formula; space group; functional; highest zone-centre vibration of the computed cell [cm⁻¹]; energy of mixing from Cu5Al and Ag5Al in the P2/m structure [meV/atom]
AlAgCu4; Pm, #6; EAM (force field); 281.9; 24.89